Computed values

1. free-standing (-111) slab of monoclinic (P21/c) HfO2 with 6 cation layers, bare, doped with 1 Ta for Hf and 1 N for O per 44 Å² cell, dopants in the second cation layer: LDA on r2SCAN+rVV10 geometries (remark: not checked against measurements) solution energy (taking up monoclinic TaON and giving off monoclinic HfO2) 0.316 eV per Ta, vacuum-level offset of the doped film minus that of the undoped film (dopant-side face relative to the opposite face) 0.13 eV